DFT results

compound	space group	case	functional	remark	result
NiTeO4	Pnc2, orthorhombic	-	r2SCAN+U	-	total magnetic moment per atom 0.00 μB per atom
AlCrO2	R-3m	-	HSE06	-	total magnetic moment per atom 0.00 μB per atom
TiSnO4	P-421m	-	r2SCAN+rVV10	-	density ρ 5.71 g/cc; cohesive energy (E_coh) 5.92 eV/atom
LaMnN2	Pmmn, orthorhombic	-	r2SCAN	-	volume 13.4 Å³/atom
C36N2S5	C2	-	r2SCAN+rVV10	-	volume 10.8 Å³/atom
TaW2N5	P21/c	-	r2SCAN	-	formation enthalpy -0.74 eV/atom
Ca2MnO3	R3m, rhombohedral	-	r2SCAN	-	total magnetic moment per atom 0.00 μB per atom
Cu3GaTe4	I-42m	(100) surface	r2SCAN+rVV10	-	γ_surf 0.59 J m⁻²
beta-TeO2	Pbca, orthorhombic	(106) surface	r2SCAN+D4	-	γ_surf 0.31 J m⁻²
ZrGe7	Cmcm, orthorhombic	-	PET-MAD, harmonic, on a structure that the potential relaxed and DFT didn't	-	lowest Γ-point optical phonon frequency from a machine-learned potential (negative if imaginary) -27 cm⁻¹; highest Γ-point phonon frequency without LO-TO splitting (machine-learning potential) 306 cm⁻¹; phonon ω_min over cell-doubling q (ML potential, < 0 if imaginary) -24 cm⁻¹; largest imaginary phonon frequency from a machine-learning potential (given as negative, 0 if none) -27 cm⁻¹; highest phonon wavenumber calculated with a machine-learning force field 306 cm⁻¹
CoBrF	Pmn21, orthorhombic	(101) surface	r2SCAN+rVV10	perhaps lowered by a distortion	γ_surf 0.21 J m⁻²
PtInS4	P-3, trigonal	-	r2SCAN+rVV10	-	formation enthalpy -0.50 eV/atom